Simulation summary

Compound, Space group, Case, Theory, Remark, Result, measured
velikite (Cu₂HgSnS₄), -, "platinum substituting for tin, 1-in-5 replacement", PET-OMat-S (machine-learned potential), -, ΔE_sub 1.64 eV, -
tetragonal Cr₃B₂, "P4/mbm, no. 127", "neutral hydrogen in an interstitial position, calculated in a cell of 30 atoms", r²SCAN, -, max. displacement of host atoms 0.206 Å, -
rhombohedral MnO, "R-3m, no. 166", "neutral manganese vacancy, -3.6% biaxial strain in the (0001) plane, 28-atom supercell", PBE0, -, calculated max. energy gap near E_F 2.262 eV; calculated occupied-unoccupied gap 0.000 eV; net spin magnetisation per cell 3 μ_B; highest spin moment of any atom 4.501 μ_B, undoped MnO (Fm-3m): band gap 3.6 eV (298 K)
orthorhombic KAuSe, "Cmcm, no. 63", "mercury substituting for gold, 1-in-8 replacement", AM05, -, net spin magnetisation per cell 0.980 μ_B; highest spin moment of any atom 0.276 μ_B, -
GaAlN2, Pca21, "(100) surface, 13.6 Å film", MACE-MPA-0 (machine-learned potential), -, surface energy γ 1.75 J/m^2, -
Cs3Rb2AuBi2, R-3m, "neutral Cs vacancy (next to 6 Bi, 2 Cs and 6 Rb), 32-atom cell", GGA-PBEsol, "doubtful: the moment doesn't fit the electron count, so bands are partly filled on this k-mesh", net spin magnetisation per cell 0.727 μ_B; highest spin moment of any atom 0.041 μ_B, -
trigonal BeZn₂Se₂Te, "P3m1, no. 156", "(11-20) facet, 4.0 Å thick", HSE, -, IP 6.38 eV, -
monoclinic La₂Ni₃Si₂, "C2/m, no. 12", "(001) facet, 5.9 Å thick", r²SCAN, -, vacuum work function 3.61 eV, -